Computed values

Ti2AlN (R-3m, no. 166) by SevenNet-0 (machine-learned potential) => formation energy from the elements -1.2 eV per atom
PdNi2AgSn2 (Cmmm, no. 65), (100) biaxial strain, ε = +2.4% by r2SCAN meta-GGA => near-Fermi-level density of states (DOS, window half-width ≈ 0.2 eV) 0.483 states/eV per atom, E_strain 9.318 meV atom⁻¹, avg. in-plane stress (+ = tension) 3.661 GPa
AgCuCdGeSe4 (I-4) by HSE06 hybrid DFT => computed lowest direct band-gap energy E_dir 0.777 eV
In2Sc3P5 (C2/m, no. 12) by r2SCAN meta-GGA => density 4.360 g/cm3, average distance from each atom to its closest neighbor 2.679 angstrom, lattice parameter a 12.60 angstrom, b-axis length 3.806 angstrom, length of lattice vector c 9.366 angstrom, angle β between the conventional lattice vectors a and c 118.3 deg